Calculated properties

PBEsol ΔSCF on r²SCAN+rVV10 geometries predicts that a surface Ru atom (bonded to 9 Ru, and to W of the adsorbate; 0.1 Å below the adsorbate-free surface's top heavy atom) beside intact adsorbed W(NtBu)2(NMe2)2 on bare Ru(0001) (coverage 0.63 per nm²) (remark: its lab check passed, but had no case like this; partly dissociated, with a bond stretched by over 18%; at best metastable, as a reacted form is lower) has an EB(Ru 3d5/2) (EF = 0, calibrated to one experimental line) of 279.75 eV and a Ru 3d5/2 binding energy shift relative to the substrate peak of -0.24 eV. TASK on r²SCAN geometries gives SiGe (F-43m) with Zn on 6.25% of the Ge sites (1.5×10²¹ cm⁻³) (ordered alloy, periodic array of neutral dopants, at the undoped r2SCAN lattice, no spin-orbit coupling) (remark: not checked against measurements) a shift of the lowest VBM sublevel (doped − undoped) of -0.934 eV, a spectral weight w of the lowest-lying state split from the VB edge of 12 %, an energy of the second-lowest VBM-derived level in the doped crystal relative to the undoped VBM of 0.421 eV and a spectral weight carried by the second-lowest component of the split valence band maximum of 86 %.